At the r2SCAN level, W on Mo's site in a stack of monoclinic HfO2(010) between Mo(110) electrodes with 5.6 more O per nm² (electrode termination layer at interface 1, bonded to 9 Mo and 2 O atoms, sheet density 9.4×10¹³/cm²) (remark: one site in one model) shows a W–O bond length, the shortest bond of the W atom of 2.140 Å and a net Bader charge of the W atom of 0.44 e.